Simulation summary

formula; space group; functional; imaginary part of the interband dielectric function at 0.5 eV; imaginary part of the interband dielectric function at 0.75 eV; imaginary part of the interband dielectric function at 1 eV; imaginary part of the interband dielectric function at 1.25 eV; imaginary part of the interband dielectric function at 1.5 eV; imaginary part of the interband dielectric function at 2 eV
barium yttrium palladium telluride BaYPdTe₃; Cmcm, No. 63; r²SCAN+rVV10; 13; 11; 4.5; 2.0; 2.4; 3.1